Calculated properties

Crystal & Symmetry & Case & Method & Calculated energy band gap [eV] & expt. \\
\hline
In2AlN3 & P-3m1 & at 2 GPa & GW (G₀W₀@PBE) & 1.67 & - \\
cubic perovskite BaO$_3$Ti & - & biaxially strained by +2.4% in the (001) plane & GW (G₀W₀@LDA) & 2.89 & unstrained BaO3Ti (Pm-3m): band gap 3.41 eV (thermal gap from high-temperature equilibrium conductivity (above 600 C), conductivity minimum vs PO2) \\